Calculated properties

[DFT-PBE] GaAlWO6 in P-421m, (100) surface, 9.2 Å film: calculated smallest direct gap = 1.407 eV
[HSE06@PBE] monoclinic Ge2SiN4 in P21/m, (0 1 0) surface, t_film = 4.5 Å: calculated smallest direct gap = 1.740 eV
[PBE0@PBE] GaAl4P3As2 in Imm2, (100) surface, 4.0 Å film: calculated smallest direct gap = 3.523 eV
[DFT-PBE] tetragonal SnHfO4 in I41md, (1 1 0) surface, t_film = 9.7 Å: calculated smallest direct gap = 2.344 eV
[DFT (r2SCAN)] rhombohedral ordered AlP0.5As0.25Sb0.25 in R3m, (11-20) surface, t_film = 4.1 Å: calculated smallest direct gap = 2.300 eV
[PBE0@PBE] tetragonal zirconium dioxide, (1 0 0) surface, t_film = 3.6 Å: calculated smallest direct gap = 6.254 eV [observed: ZrO2 (tetragonal, P42/nmc): smallest direct gap 5.87 eV (film, nanostructure, 5 nm layers in Al2O3 nanolaminate, Al2O3 absorption subtracted, optical transmission and reflection)]
[DFT-PBEsol] rhombohedral ordered PbTe0.5S0.5 in R-3m: calculated smallest direct gap = 0.440 eV
[HSE06@PBE] monoclinic ordered Ge0.5Si0.5O2 in P21: calculated smallest direct gap = 5.875 eV